Computed values

With RPBE ΔSCF on r²SCAN+rVV10 geometries, we obtain for a surface Ta atom (bonded to 5 N, and to N of the adsorbate; 0.4 Å below the adsorbate-free surface's top heavy atom; one of 2 alike) beside intact adsorbed W(NtBu)2(NMe2)2 on clean cubic TaN(100) in a distorted geometry (coverage 0.65 per nm²) (remark: its lab check passed, but had no case like this; the thin slab distorts; the surface is metastable, as it has a lower form; the slab is probably too thin, so it may be 0.4 eV off; at best metastable, as a reacted form is lower; a bond of the surface opens) a tantalum 4f7/2 core-electron binding energy shift (ΔCEBE) from the same level in the substrate of -0.19 eV.